When the reaction Ru(tmm)(CO)3 → Ru(tmm)(CO)2* + CO* (Ru(tmm)(CO)3 = tricarbonyl(trimethylenemethane)ruthenium) at a full inhibitor layer of butanethiol (bound by BuSH → C4H9S* + ½ H2; 5.0 per nm²) on Mo(110), with half a layer of O in threefold hollows (2×1) (1.82 nm² cell) is calculated with r2SCAN+rVV10, the interatomic distance between the reacting ruthenium and carbon atoms at the transition state is 3.48 Å and the interatomic distance between the reacting carbon and molybdenum atoms at the transition state is 2.85 Å.

When the reaction Ru(tmm)(CO)3 → Ru(tmm)(CO)2* + CO* (Ru(tmm)(CO)3 = tricarbonyl(trimethylenemethane)ruthenium) at a full inhibitor layer of (tert-butyl)(dimethylamino)dimethylsilane (bound by SiMe2(tBu)(NMe2) → SiC8H20N* + ½ H2; 1.9 per nm²), less one molecule per cell, on clean Ru(0001) surface (in-plane cell area 1.57 nm²) is calculated with r2SCAN+rVV10 (remark: an unconfirmed saddle), the d_short(Ru-C) of the reacting pairs at the TS is 2.33 Å, the longer reacting Ru-C distance at the transition state is 2.54 Å and the transition-state Ru–Ru distance between the reacting atoms is 2.81 Å.